pristine TiN(100), Ga atom (bonded to Cl, and to Ti of the surface) of intact adsorbed GaCl3, coverage 0.86 per nm² | r²SCAN ΔSCF on r²SCAN+rVV10 geometries (remark: its lab check passed, but had no case like this; partly dissociated, with a bond stretched by over 18%; its calibration, in a metal, may not carry over; at best metastable, as a reacted form is lower) | core-level Ga 2p3/2 binding energy (from the Fermi level, calibrated to one measured line) 1117.35 eV
clean (010) surface of β-Ga2O3, surface Ga atom (bonded to 3 O, and to O of the adsorbate; 0.1 Å below the adsorbate-free surface's top heavy atom) beside intact adsorbed iPrOH, coverage 0.73 per nm² | r²SCAN ΔSCF on r²SCAN+rVV10 geometries (remark: its lab check passed, but had no case like this; the surface is metastable, as it has a lower form; its calibration, in a metal, may not carry over) | core-level Ga 2p3/2 binding energy (from the vacuum level of the adsorbate-free surface, calibrated to one measured line) 1122.94 eV
bare GaAs(110), surface Ga atom (bonded to 2 As, and to 2 O of the adsorbate; 0.3 Å below the adsorbate-free surface's top heavy atom) beside intact adsorbed RuO4, coverage 0.74 per nm² | r²SCAN ΔSCF on r²SCAN+rVV10 geometries (remark: its lab check passed, but had no case like this; partly dissociated, with a bond stretched by over 18%; its calibration, in a metal, may not carry over; a bond of the surface opens) | core-level Ga 2p3/2 binding energy (from the vacuum level of the adsorbate-free surface, calibrated to one measured line) 1121.79 eV
Ir(111), with a quarter layer of O in fcc hollows (2×2), Ga atom (bonded to 3 Cl, and to O of the surface) of intact adsorbed GaCl3, coverage 0.98 per nm² | RPBE ΔSCF on r²SCAN+rVV10 geometries (remark: its lab check passed, but had no case like this; its calibration, in a metal, may not carry over; at best metastable, as a reacted form is lower) | core-level Ga 2p3/2 binding energy (from the Fermi level, calibrated to one measured line) 1117.54 eV
silanol-terminated SiO2 (α-cristobalite, (101) face) with 4.9 single ≡Si–OH sites per nm², Ga atom (in a molecule with no bond to the surface; bonded to C) of intact adsorbed GaMe, coverage 0.61 per nm² | HSE06 ΔSCF on r²SCAN+rVV10 geometries (remark: its lab check passed, but had no case like this; its calibration, in a metal, may not carry over; at best metastable, as a reacted form is lower) | core-level Ga 2p3/2 binding energy (from the vacuum level of the adsorbate-free surface, calibrated to one measured line) 1122.73 eV